Simulation summary

When orthorhombic Ga$_{2}$Ba$_{2}$O$_{5}$ (#61) is calculated with HSE06 hybrid DFT, the theoretical band gap is 4.8 eV.
When tetragonal GaInZnSe$_{4}$ (#82) is calculated with r2SCANh, the theoretical band gap is 2.3 eV.